DFT-PBE run on cubic Nd3Ni6Al2 (space group Im-3m, No. 229) (remark: 4f levels left out) finished: calculated k-mesh bandgap (can be wider than the actual bandgap, values under 0.1 eV given as 0) = 0.00 eV
DFT (r2SCAN) run on rhombohedral CoAl2CrO6 (space group R3, No. 146) finished: calculated k-mesh bandgap (can be wider than the actual bandgap, values under 0.1 eV given as 0) = 1.97 eV
PBE+U run on Ba3CoRuO6 (space group C2/c) finished: calculated k-mesh bandgap (can be wider than the actual bandgap, values under 0.1 eV given as 0) = 0.28 eV
DFT (r2SCAN) run on rhombohedral Li5VNi4O10 (space group R-3m, No. 166) finished: calculated k-mesh bandgap (can be wider than the actual bandgap, values under 0.1 eV given as 0) = 0.00 eV
DFT-PBE run on orthorhombic Mn2Cu9Bi3 (space group Amm2, No. 38) finished: calculated k-mesh bandgap (can be wider than the actual bandgap, values under 0.1 eV given as 0) = 0.00 eV
DFT (r2SCAN) run on orthorhombic K2CrAuF8 (space group Immm, No. 71) finished: calculated k-mesh bandgap (can be wider than the actual bandgap, values under 0.1 eV given as 0) = 0.58 eV
PBE+U run on orthorhombic Ba2Cu2VO5 (space group Cmmm, No. 65) finished: calculated k-mesh bandgap (can be wider than the actual bandgap, values under 0.1 eV given as 0) = 0.00 eV
DFT (r2SCAN) run on orthorhombic Na2NiVF7 (space group Imma, No. 74) finished: calculated k-mesh bandgap (can be wider than the actual bandgap, values under 0.1 eV given as 0) = 0.00 eV
PBE+U run on orthorhombic PbCrBO4 (space group Pnma, No. 62) finished: calculated k-mesh bandgap (can be wider than the actual bandgap, values under 0.1 eV given as 0) = 2.67 eV
PBE+U run on rhombohedral Sr4VO6 (space group R-3c, No. 167) finished: calculated k-mesh bandgap (can be wider than the actual bandgap, values under 0.1 eV given as 0) = 1.72 eV
DFT (r2SCAN) run on monoclinic MnZn2Bi2O8 (space group P2_1/c, No. 14) finished: calculated k-mesh bandgap (can be wider than the actual bandgap, values under 0.1 eV given as 0) = 0.00 eV
DFT-PBE run on tetragonal ZrCr4Si2 (space group P4_2/mnm, No. 136) finished: calculated k-mesh bandgap (can be wider than the actual bandgap, values under 0.1 eV given as 0) = 0.00 eV
DFT (r2SCAN) run on rhombohedral K2LiCr3F12 (space group R-3m, No. 166) finished: calculated k-mesh bandgap (can be wider than the actual bandgap, values under 0.1 eV given as 0) = 2.35 eV
DFT-PBE run on tetragonal Pr2Ni3Sn6 (space group I4mm, No. 107) (remark: 4f levels left out) finished: calculated k-mesh bandgap (can be wider than the actual bandgap, values under 0.1 eV given as 0) = 0.00 eV
PBE+U run on InCoF4 (space group P21/c) finished: calculated k-mesh bandgap (can be wider than the actual bandgap, values under 0.1 eV given as 0) = 0.00 eV
DFT-PBE run on HoFe4P2 (space group P42/mnm) (remark: 4f levels left out) finished: calculated k-mesh bandgap (can be wider than the actual bandgap, values under 0.1 eV given as 0) = 0.00 eV